Calculated properties

Ag1 Mg1 Sr2 (R3m, #160)
functional: PBEsol
formation energy per atom: -0.1 eV per atom

In1 Zn1 (Fd-3m, #227)
functional: TPSS
cell volume per atom: 21 Å³/atom

InNbO4 (P21212)
functional: HSE06
calculated energy gap: 3.8 eV

Nb1 S8 Sn3 (P-3m1, #164), 1 GPa
functional: r2SCAN+D3(BJ)
remark: without LO-TO splitting
highest phonon wavenumber at q = 0 (without LO–TO splitting): 346 cm^-1